| formula | system | method | remark | solute binding energy relative to a substitutional site in bulk IrAl, negative if bound [eV] |
|---|---|---|---|---|
| Mn substituting for Ir at the Σ3 (111)[1-10] symmetric tilt grain boundary in IrAl with the CsCl structure | replacing the least crowded iridium atom, one solute atom for every 0.62 nm² | r2SCAN | not checked against measurements | 0.05 |
| P substituting for Ir at the metastable form of the coincidence interface of IrAl(110) with O-terminated α-quartz SiO2(0001) | solute replacing the most compressed Ir atom, one per 1.27 nm², 10:6 surface-cell coincidence, 0° rotation, strain on SiO2 1.4% and -0.6% | r2SCAN | not checked against measurements; an idealized interface, with no sites tried inside the SiO2; the partner has distorted; the clean interface may be only metastable; the host has moments that may be an artifact | -2.90 |